Simulation summary

We ran HSE06 on interstitial vanadium (V, which isn't a vacancy) in diamond cubic Si [Fd-3m] (charge +1, spin 2, about D2d symmetry, nucleus: V with 10 Si at 2.47 to 2.75 Å, part of the defect and with the most spin) (remark: not checked against measurements; the ground state is unsure) and found that its ⁵¹V nuclear quadrupole coupling constant (NQCC) is -5.16 MHz and its electric field gradient asymmetry parameter is 0.00.

When a vanadium-for-silicon substitution in alpha-quartz SiO2 [P3221, #154] (charge 0, spin 1/2, about C2 symmetry, nucleus: V with 4 O at 1.76 to 1.77 Å, part of the defect and with the most spin) is calculated with HSE06 (remark: not checked against measurements), the ⁵¹V nuclear quadrupole coupling constant (NQCC) is 7.29 MHz and the electric field gradient asymmetry parameter is 0.80.